DFT results

compound	system	functional	remark	result
diffusion of the Ti self-interstitial along the coincidence interface of C54 TiSi2(001) with Si-terminated 3C-SiC(111)	matched at 3:7 surface cells, rotated by 10.7°, SiC strained by 1.6% and 1%, with a the shortest axis and c the longest	DFT-PBEsol	the same calculation in r2SCAN missed its lab check; an idealized interface; may depend on the cell's width; the defect's lowest form includes an antisite, and might come apart; a path might leave an antisite behind; not relaxed in its magnetic state	activation energy for migration along [110] 2.32 eV; in-plane migration barrier perpendicular to [110] 2.32 eV; migration barrier along the easiest direction, referenced to bulk 1.23 eV; migration barrier in the easiest direction minus the bulk's, plus the segregation energy -0.68 eV
Al adatom on Al-terminated L10 TiAl(111)	ideal cut, lowest-energy termination	DFT-PBEsol	the same calculation in r2SCAN missed its lab check on pure metals' adatoms; this ideal face wouldn't be stable in equilibrium	Em (∥ [1-10]) 1.01 eV; Em⊥, migration barrier perpendicular to the [1-10] direction 1.08 eV
diffusion of the Ir vacancy in bulk CsCl-type IrAl	-	DFT-r2SCAN	not checked against measurements	energy barrier for migration 4.77 eV
Al adatom on Zr4Al3(0001) (P6/mmm phase, Al-terminated)	ideal cut, lowest-energy termination	DFT-PBEsol	the same calculation in r2SCAN missed its lab check on pure metals' adatoms; uses lower magnetic states in which it wasn't relaxed	migration energy Em 0.72 eV; Ea of diffusion, formation energy included, stoichiometric crystal at 300 °C 2.11 eV